{"formula": "K₂CN₂", "sg": "C2/m", "case": "(100) slab, 5.4 Å thin film", "xc": "HSE06", "electron affinity [eV]": 0.50}
{"formula": "Sr₂IrNiO₆", "sg": "I4/m", "case": "(100) slab, 10.9 Å thin film", "xc": "r2SCAN", "ionization energy [eV]": 5.00}
{"formula": "AgC2N3", "sg": "Pnma", "case": "Mo substituting for Ag, 1 in 8", "xc": "HSE06", "remark": "doubtful: it includes the strain energy of another functional's geometry", "substitution energy [eV]": 1.73}
{"formula": "Ba2SrB2O6", "sg": "C2/m", "xc": "RS-DDH", "theoretical widest gap near the Fermi level [eV]": 6.606, "theoretical gap between filled and empty levels [eV]": 6.606}
{"formula": "BaY₂Ag₃", "sg": "P4/mmm", "xc": "r2SCAN", "density of states within about 0.2 eV of the Fermi level [states/eV per atom]": 0.666}
{"formula": "Cs₂PbSbH", "sg": "P2₁/m", "case": "(010) slab, 9.3 Å thin film", "xc": "rMS-RPBEl", "ionization energy [eV]": 2.45}
{"formula": "Sr₂ZrPbO₆", "sg": "P2₁/c", "case": "La substituting for Zr, site fraction 1/4", "xc": "r²SCANh", "theoretical widest gap near the Fermi level [eV]": 3.097, "theoretical gap between filled and empty levels [eV]": 0.000, "net spin moment of the cell [μB]": 1, "largest spin moment on one atom [μB]": 0.145}
{"formula": "TiRhCoZn", "sg": "F4̄3m", "xc": "r2SCAN", "energy of formation [eV/atom]": -0.54}
{"formula": "MgLu₂TiO₆", "sg": "R3̄", "case": "(112̄0) slab, 8.1 Å thin film", "xc": "r²SCAN+rVV10", "electron affinity [eV]": 2.79}
{"formula": "HgBi₂", "sg": "P3̄m1", "case": "(101̄0) slab, 11.7 Å thin film", "xc": "PET-MAD-S 1.6 (machine-learned potential)", "surface energy [J/m2]": 0.48}
{"formula": "In₂Al₃As₂Sb₃", "sg": "Cm", "case": "Sn substituting for As (next to 1 Al and 3 In), site fraction 1/6", "xc": "HSE06", "remark": "doubtful: it includes the strain energy of another functional's geometry", "substitution energy [eV]": 1.93}
{"formula": "Ni₅Co₃Cu₃", "sg": "Cm", "xc": "MACE-MPA-0 (machine-learned potential)", "volume [Å³/atom]": 11.2}
{"formula": "Tl₂LiAgIBrCl₂", "sg": "Pmm2", "xc": "vdW-DF-cx", "theoretical band gap [eV]": 1.85}
{"formula": "BiSF", "sg": "P6₃mc", "xc": "HSE06", "energy of formation [eV/atom]": -1.23}
{"formula": "Sb₂SSeI₂", "sg": "Pm", "xc": "TASK", "hole mass (harmonic mean over directions) [m_e]": 1.294}
{"formula": "HoIn₃", "sg": "Pm3̄m", "case": "(111) slab, 5.3 Å thin film", "xc": "LDA (VWN)", "remark": "doubtful: it includes the strain energy of another functional's geometry", "surface energy [J/m2]": 0.90}
{"formula": "Ta₃Mo₅", "sg": "Im3̄m", "case": "neutral Ta vacancy defect, 32-atom host supercell, Ta-rich regime", "xc": "PBEsol", "defect formation energy [eV]": 4.92}
{"formula": "VAlO3", "sg": "P21/m", "case": "(100) surface, 4.9 Å film", "xc": "vdW-DF2", "remark": "not the ground state", "electron affinity [eV]": 4.52}
{"formula": "C15 NbCr2", "sg": "Fd-3m", "xc": "LDA (VWN)", "density of states within about 0.4 eV of the Fermi level [states/eV per atom]": 1.162}
{"formula": "Zr2Ti4MoN7", "sg": "C2/m", "case": "(100) surface, 9.6 Å film", "xc": "AM05", "work function [eV]": 2.64}
{"formula": "HfCrRuAl", "sg": "F4̄3m", "xc": "mBEEF", "remark": "doubtful: it includes the strain energy of another functional's geometry", "energy of formation [eV/atom]": -0.61}
{"formula": "MgZn₅O₆", "sg": "P4̄m2", "case": "Ga substituting for Zn (site 1 of 3), site fraction 1/20", "xc": "HSE06", "theoretical widest gap near the Fermi level [eV]": 2.255, "theoretical gap between filled and empty levels [eV]": 0.000}
{"formula": "TaNi₂", "sg": "Fmmm", "xc": "r2SCAN", "density of states within about 0.4 eV of the Fermi level [states/eV per atom]": 0.429}
{"formula": "NiVO₄", "sg": "C2/c", "case": "(110) slab, 4.5 Å thin film", "xc": "HSE06", "electron affinity [eV]": 6.55}